First-principles data

| Crystal | Case | Theory | Remark | ΔG$_{PC}$ relative to isolated reactants (T = 25 °C) [kJ/mol] |
|---|---|---|---|---|
| aqueous cleavage of the Ti-N bond of Ti(OOH)(OH)2-NHTi(OH)3 (a cluster model of titanium nitride in peroxide) by HF2⁻ | 3 additional explicit water molecules, 1 M etchant, pathway in which the metal first binds the incoming group | ωB97M-V/SMD//B3LYP-D4 | this method missed its lab check; includes the metal's uptake of water; the metal may hold too few waters; forms with a further bridge, which can be much lower, were left out | -83.6 |